First-principles data

Task: estimate the DFT-r2SCAN result for the (001) facet of intermetallic Re4Al3 [I4/mmm].
Answer: surface energy γ 2.23 J/m²